Calculations on In₄NP₂As (space group #160) (external pressure of 2 GPa) with r2SCAN (remark: without LO-TO splitting) yield a highest zone-center phonon frequency of 512 cm-1.

Calculations on CdNi₂AuN (space group #123) with PET-OMat-S (machine-learned potential) (remark: without LO-TO splitting) yield a highest zone-center phonon frequency of 483 cm-1.

With PET-OMat-S (machine-learned potential), we obtain for W₂Cr₃Mo (space group #38) a formation energy of 0.08 eV/atom.

With PBEsol+DMFT, we obtain for VWS₃Se (space group #156) (with the lattice vectors of TaWS₃Se) a largest lasting moment of a d shell in the paramagnet of 0.570 μB, a largest instantaneous moment of a d shell of 1.853 μB and a mass enhancement of the quasiparticles of 1.553.

With r2SCAN, we obtain for HgZnSe₂ (space group #8) (external pressure of 1 GPa) a volume of 25.4 Å³/atom.

Calculations on CsBr₂ (space group #12) with HSE06 yield a volume of 48.5 Å³/atom.

Calculations on BeAg₂I₄ (space group #121) with vdW-DF3-opt2 yield a hole mass (harmonic mean over directions) of 0.529 m_e.

Calculations on Al₆As₅Sb (space group #156) with PET-MAD-S 1.6 (machine-learned potential) (remark: without LO-TO splitting) yield a highest zone-center phonon frequency of 385 cm-1.

With EAM (force field), we obtain for PdNi5 (space group Cmmm) a lowest optical phonon at the zone centre (negative if imaginary) of 147.3 cm⁻¹.

Calculations on SiPtO₄ (space group #109) with PBEsol (remark: doubtful: the cell is unstable against strain in DFT) yield an elastic constant C11 of 524.0 GPa, an elastic constant C12 of 56.18 GPa, an elastic constant C13 of 164.6 GPa, an elastic constant C33 of 683.3 GPa and an elastic constant C44 of 140.8 GPa.

With HSE06, we obtain for SrLaIr₄ (space group #216) a calculated band gap of 0.00 eV.

With SevenNet-0 (machine-learned potential), we obtain for ReRh₂ (space group #63) (+1% (010) biaxial strain) a volume of 14.5 Å³/atom.

With HSE06, we obtain for MgZr2Ga (space group P4/mmm) a lowest optical phonon at the zone centre (negative if imaginary) of 149.0 cm⁻¹.

Calculations on BaPdCuGa (space group #160) (-3% (0001) biaxial strain) with r2SCAN+SOC yield a density of states within about 0.2 eV of the Fermi level of 0.578 states/eV per atom, a mean Fermi velocity of 5.504 10⁵ m/s and a mean in-plane stress, positive in tension of -4.394 GPa.

With BEEF-vdW, we obtain for MgHfRuCu (space group #216) a formation energy of -0.25 eV/atom.

With SG4, we obtain for HfTa₂NbC₄ (space group #47) (with the lattice vectors of VTa₂NbC₄) a density of states within about 0.2 eV of the Fermi level of 0.291 states/eV per atom.